Computed values

According to r2SCAN, BaP$_4$Te$_2$ (Pnma, orthorhombic) has a binding energy E$_b$ of the Frohlich hole polaron of 12 meV and a binding energy E$_b$ of the Frohlich electron polaron of 11 meV.
At the r2SCAN level, Ba$_3$SeTe$_2$ (P-3m1, trigonal) shows a binding energy E$_b$ of the Frohlich hole polaron of 42 meV and a binding energy E$_b$ of the Frohlich electron polaron of 35 meV.
At the r2SCAN level, wurtzite CdS (P63mc) shows a binding energy E$_b$ of the Frohlich hole polaron of 47 meV and a binding energy E$_b$ of the Frohlich electron polaron of 20 meV.
According to r2SCAN, InGe2TaO8 (I-4m2) has a binding energy E$_b$ of the Frohlich hole polaron of 316 meV and a binding energy E$_b$ of the Frohlich electron polaron of 99 meV.
According to r2SCAN, SbSiTe3 (R-3) has a binding energy E$_b$ of the Frohlich hole polaron of 15 meV and a binding energy E$_b$ of the Frohlich electron polaron of 6 meV.
At the r2SCAN level, orthorhombic GeS (Pnma) shows a binding energy E$_b$ of the Frohlich hole polaron of 29 meV and a binding energy E$_b$ of the Frohlich electron polaron of 19 meV.
According to r2SCAN, S$_2$Sn (Fd-3m, cubic) has a binding energy E$_b$ of the Frohlich hole polaron of 57 meV and a binding energy E$_b$ of the Frohlich electron polaron of 35 meV.
According to r2SCAN, MgCdSe2 (P-4m2) has a binding energy E$_b$ of the Frohlich hole polaron of 40 meV and a binding energy E$_b$ of the Frohlich electron polaron of 18 meV.
According to r2SCAN, HgMgS$_2$ (P3m1, trigonal) has a binding energy E$_b$ of the Frohlich hole polaron of 55 meV and a binding energy E$_b$ of the Frohlich electron polaron of 23 meV.
At the r2SCAN level, MgWO4 (P2/c) shows a binding energy E$_b$ of the Frohlich hole polaron of 279 meV and a binding energy E$_b$ of the Frohlich electron polaron of 260 meV.
According to r2SCAN, Ge$_4$S$_3$Se (P-1, triclinic) has a binding energy E$_b$ of the Frohlich hole polaron of 25 meV and a binding energy E$_b$ of the Frohlich electron polaron of 16 meV.
At the r2SCAN level, O$_6$ScY$_3$ (R-3, rhombohedral) shows a binding energy E$_b$ of the Frohlich hole polaron of 367 meV and a binding energy E$_b$ of the Frohlich electron polaron of 147 meV.
According to r2SCAN, post-titanite CaGe$_2$O$_5$ has a binding energy E$_b$ of the Frohlich hole polaron of 503 meV and a binding energy E$_b$ of the Frohlich electron polaron of 106 meV.
According to r2SCAN, S$_3$SeSi$_2$ (Cm, monoclinic) has a binding energy E$_b$ of the Frohlich hole polaron of 57 meV and a binding energy E$_b$ of the Frohlich electron polaron of 44 meV.
At the r2SCAN level, ZnTiF6 (R-3) shows a binding energy E$_b$ of the Frohlich hole polaron of 468 meV and a binding energy E$_b$ of the Frohlich electron polaron of 851 meV.
At the r2SCAN level, Sr3SiO (Pnma) shows a binding energy E$_b$ of the Frohlich hole polaron of 17 meV and a binding energy E$_b$ of the Frohlich electron polaron of 15 meV.
At the r2SCAN level, ZnGeAsP (I212121) shows a binding energy E$_b$ of the Frohlich hole polaron of 5 meV and a binding energy E$_b$ of the Frohlich electron polaron of 4 meV.
According to r2SCAN, AcN$_6$TmW$_2$ (C2/c, monoclinic) has a binding energy E$_b$ of the Frohlich hole polaron of 91 meV and a binding energy E$_b$ of the Frohlich electron polaron of 107 meV.
According to r2SCAN, BaCu$_2$O$_2$ (I4$_1$/amd, tetragonal) has a binding energy E$_b$ of the Frohlich hole polaron of 88 meV and a binding energy E$_b$ of the Frohlich electron polaron of 44 meV.
At the r2SCAN level, Al$_2$AsSb (I-42d, tetragonal) shows a binding energy E$_b$ of the Frohlich hole polaron of 10 meV and a binding energy E$_b$ of the Frohlich electron polaron of 8 meV.
According to r2SCAN, Ruddlesden-Popper Ba2ZrO4 (I4/mmm) has a binding energy E$_b$ of the Frohlich hole polaron of 269 meV and a binding energy E$_b$ of the Frohlich electron polaron of 167 meV.
At the r2SCAN level, 2H-MoSe$_2$ (P6$_3$/mmc, hexagonal) shows a binding energy E$_b$ of the Frohlich hole polaron of 1 meV and a binding energy E$_b$ of the Frohlich electron polaron of 1 meV.
According to r2SCAN, trirutile O$_6$Ta$_2$Zn has a binding energy E$_b$ of the Frohlich hole polaron of 255 meV and a binding energy E$_b$ of the Frohlich electron polaron of 293 meV.
At the r2SCAN level, Zn2PN3 (Cmc21) shows a binding energy E$_b$ of the Frohlich hole polaron of 109 meV and a binding energy E$_b$ of the Frohlich electron polaron of 65 meV.
At the r2SCAN level, ZrTiO4 (P2/c) shows a binding energy E$_b$ of the Frohlich hole polaron of 232 meV and a binding energy E$_b$ of the Frohlich electron polaron of 260 meV.
At the r2SCAN level, Ca$_2$O$_7$Ta$_2$ (Fd-3m, cubic) shows a binding energy E$_b$ of the Frohlich hole polaron of 324 meV and a binding energy E$_b$ of the Frohlich electron polaron of 191 meV.
At the r2SCAN level, alpha-As$_2$Se$_3$ shows a binding energy E$_b$ of the Frohlich hole polaron of 13 meV and a binding energy E$_b$ of the Frohlich electron polaron of 12 meV.
At the r2SCAN level, luzonite-type As$_4$Ga$_3$In shows a binding energy E$_b$ of the Frohlich hole polaron of 6 meV and a binding energy E$_b$ of the Frohlich electron polaron of 2 meV.
According to r2SCAN, Ga$_2$Se$_4$Sr (Cccm, orthorhombic) has a binding energy E$_b$ of the Frohlich hole polaron of 38 meV and a binding energy E$_b$ of the Frohlich electron polaron of 25 meV.
According to r2SCAN, BaMgO$_6$SrTe (F-43m, cubic) has a binding energy E$_b$ of the Frohlich hole polaron of 263 meV and a binding energy E$_b$ of the Frohlich electron polaron of 122 meV.
According to r2SCAN, In$_2$S$_3$ (Cc, monoclinic) has a binding energy E$_b$ of the Frohlich hole polaron of 51 meV and a binding energy E$_b$ of the Frohlich electron polaron of 23 meV.
At the r2SCAN level, Al$_6$Ge$_5$ (R-3c, rhombohedral) shows a binding energy E$_b$ of the Frohlich hole polaron of 4 meV and a binding energy E$_b$ of the Frohlich electron polaron of 3 meV.